* Fe2Co2Al3Si (P4mm): PET-OMat-S (machine-learned potential) E_rel (reference: P4/mmm ordering, 8% unlike pairs) -16.34 meV/atom